1. reaction Al(CH3)(Cp)* → Al(Cp)* + CH3* on Al-terminated θ-CuAl2(001): r²SCAN+rVV10//rev-vdW-DF2 (remark: this method puts whole depositions too far uphill; a bond is so stretched that an adsorbate may be little more than its pieces) energy change of the surface reaction, each species adsorbed on its own 0.04 eV
2. bare (110) face of tungsten, reaction BuNH2 → C4H10N* + H* (by N-H scission; BuNH2 = butylamine), 1.13 nm² cell: RPBE//r²SCAN+rVV10 (remark: not checked against measurements) final-state energy with products adsorbed, relative to reactants at infinite separation -1.03 eV